Computed values

According to BEEF-vdW, CaB₂ (No. 191) (compare: elements) has a formation energy in BEEF-vdW of -0.155 eV per atom and a spread of the formation energy over BEEF-vdW's ensemble of 0.121 eV per atom.
According to BEEF-vdW, Ba2C6As (P-3m1) (compare: mixture) has a formation energy in BEEF-vdW of -0.353 eV per atom, a spread of the formation energy over BEEF-vdW's ensemble of 0.072 eV per atom, a spread of the energy above the mixture of its competing phases of 14 meV per atom and a share of the ensemble in which it lies below the mixture of its competing phases of 43 %.